Computed values

AuHg2 (P63/mmc), (11-23) surface / r2SCAN+rVV10 (remark: perhaps lowered by a distortion) / surface formation energy 0.46 J/m2
RuIr3Ga4 (Im-3m) / r²SCAN / volume 13.7 Å³/atom
La7Cu8RhO16 (C2/m) / r2SCANh / volume 17.1 Å³/atom
SiTe₂ (R3, No. 146) / r²SCAN / ε_∞ (r2SCAN) 7.46
Ba₄Cu₃Si (Amm2, No. 38) / r²SCAN / elastic shear modulus 8 GPa / modulus of elasticity in tension 21 GPa
A15 Ta3Ge (Pm-3n) / GGA-PBEsol / volume 16.8 Å³/atom
rock-salt ThGe, (100) facet / r²SCAN / work function Φ 3.89 eV
Ti₃TaC₄ (R-3m, No. 166) / r²SCAN / net spin moment 0.00 μB per atom
NbRuB₂ (Pnma, No. 62) / r²SCAN / volume 10.8 Å³/atom
Ni₆Mo₂As₂O₁₇ (R32, No. 155) / r2SCAN+U+rVV10 (remark: the magnetic order is undecided) / maximum local magnetic moment 1.70 Bohr magnetons / net magnetization 0.16 T / E(lowest non-FM order) − E(FM) -10.7 meV per magnetic atom
Sr₃NiNb₂O₉ (P-3c1, No. 165) / r²SCAN / volumetric mass density 5.69 g/cm3 / E_compound − E_competing phases -36 meV per atom / cohesive energy E_c 6.20 eV atom⁻¹
Na₂BeI₄ (I-42m, No. 121) / r2SCAN+rVV10 / volume 42.0 Å³/atom
Ni₄GaSi₇ (I4₁/a, No. 88) / r²SCAN / formation energy -0.38 eV atom⁻¹
Ag₂₃PbHgO₄(PO₄)₇ (P1, No. 1) / r2SCANh / volume 13.9 Å³/atom
Ca₃In₂Si₃O₁₂ (Ia-3d, No. 230) / r²SCAN / volumetric mass density 4.44 g/cm3 / E_compound − E_competing phases -19 meV per atom / cohesive energy E_c 5.90 eV atom⁻¹
Sr2LuNbO6 (P21/c), (010) surface / r²SCAN / surface formation energy 1.28 J/m2